At the RPBE//rev-vdW-DF2 level, Mo((CH3)3CN)2(N(CH3)2)2 adsorbed on Mo(321) precovered with 7.8 O per nm² (supercell area of 1.67 nm²) (remark: the same calculation in rev-vdW-DF2 missed its lab check on clean surfaces; the layer rearranges into a higher form than its reference, and a lower one may exist; it may split as it lands; an adsorbed state may be short-lived) shows a change in adsorption energy from the clean surface (positive if weaker) of 2.29 eV.

According to optB88-vdW on rev-vdW-DF2 geometries, an ordered monolayer of the amine C4H11N (R-NH2 → RNH2*, R = butyl) on clean Ta(110) single-crystal surface (coverage 3.72 molecules nm⁻², 2 per surface cell) (remark: this kind of calculation missed its lab check; such changes were mostly too negative; noisy by about 0.05 eV) has a change in work function on coating of -2.59 eV.

At the rev-vdW-DF2 level, CH2 adsorbed on (0001)-oriented ruthenium after prior adsorption of 1.9 C₅H₅ groups per nm² (supercell area of 1.59 nm²) (remark: this method missed its lab check on clean surfaces; the clean surface's cell may differ in width) shows a change in adsorption energy from the clean surface (positive if weaker) of 0.10 eV.

At the r2SCAN meta-GGA level, a Si dangling bond (backed by three Si) with added SH near the interface of SiO2 on Si0.75Ge0.25(001) strained to Si (0.8 Å into the Si0.75Ge0.25 from interface 2) (remark: one site in one model; its depth differs with its charge; this method missed its lab check) shows a S-H bond length (charge state 0) of 1.343 Å, a harmonic S-H stretch wavenumber (charge state 0) of 2671 cm-1, an anharmonic S-H stretch wavenumber (charge state 0) of 2574 cm-1, a harmonic S-D stretch wavenumber (charge state 0) of 1918 cm-1 and an anharmonic S-D stretch wavenumber (charge state 0) of 1867 cm-1.